DFT results

compound	symmetry	system	functional	result
Ti2BO	Cmcm	-	r²SCAN	surface energy weighted by Wulff facet area fractions 1.55 J/m2; Wulff area fraction of the main facet family 51 %; ECS flatness 1.93; crystal elongation from the Wulff construction 1.03; E_f of a 5 nm nanoparticle -1.686 eV per atom
Rb2UO4	I4/mmm	-	r²SCAN	surface energy weighted by Wulff facet area fractions 0.33 J/m2; Wulff area fraction of the main facet family 65 %; ECS flatness 3.34; crystal elongation from the Wulff construction 1; ECS sphericity 0.70; E_f of a 5 nm nanoparticle -2.775 eV per atom
MgHf	P-6m2	face: (0 0 1)	r2SCAN+rVV10	surface energy weighted by Wulff facet area fractions 1.37 J/m2; Wulff area fraction of the main facet family 30 %; ECS flatness 1.33; crystal elongation from the Wulff construction 1; ECS sphericity 0.93; E_f of a 5 nm nanoparticle 0.284 eV per atom
BaCu3	R-3m	-	r²SCAN	surface energy weighted by Wulff facet area fractions 0.78 J/m2; Wulff area fraction of the main facet family 34 %; ECS flatness 1.09; crystal elongation from the Wulff construction 1; ECS sphericity 0.95; E_f of a 5 nm nanoparticle 0.103 eV per atom
BaSrCa4Ru8Si8	Amm2	-	r²SCAN	surface energy weighted by Wulff facet area fractions 0.64 J/m2; Wulff area fraction of the main facet family 73 %; ECS flatness 5.49; crystal elongation from the Wulff construction 1; ECS sphericity 0.59; E_f of a 5 nm nanoparticle -0.554 eV per atom
SrNdON	P4/nmm	face: (0 0 1)	r²SCAN	surface energy weighted by Wulff facet area fractions 0.70 J/m2; Wulff area fraction of the main facet family 67 %; ECS flatness 1; crystal elongation from the Wulff construction 1.01; ECS sphericity 0.81; E_f of a 5 nm nanoparticle -2.099 eV per atom
CsNb2Sb2	P-3m1	-	r2SCAN+rVV10	surface energy weighted by Wulff facet area fractions 0.28 J/m2; Wulff area fraction of the main facet family 73 %; ECS flatness 5.36; crystal elongation from the Wulff construction 1; E_f of a 5 nm nanoparticle -0.303 eV per atom
NaHf12Ru10Bi4	P4/mmm	-	r²SCAN	surface energy weighted by Wulff facet area fractions 0.69 J/m2; Wulff area fraction of the main facet family 72 %; ECS flatness 4.98; crystal elongation from the Wulff construction 1; E_f of a 5 nm nanoparticle -0.508 eV per atom